* ordered IrIn0.2Al0.8 (space group P4/mmm, No. 123): PBEsol (remark: without LO-TO splitting) highest zone-center phonon frequency 439 cm⁻¹